Simulation summary

Rh2Si3Te3 (R-3), (0001) surface by r2SCAN+rVV10 => VBM depth below vacuum 5.01 eV
monoclinic indium orthotantalate(010) by DFT-r2SCAN => VBM depth below vacuum 7.30 eV